| crystal | space group | theory | result |
|---|---|---|---|
| NaSrGaH6 | P-31c | r2SCAN+rVV10 | magnetic moment per atom 0.00 μB/atom |
| YOBr (yttrium oxide bromide) | R-3m | vdW-DF3-opt2 | calculated density 4.93 g/cm3; energy above the convex hull of competing phases 12 meV per atom |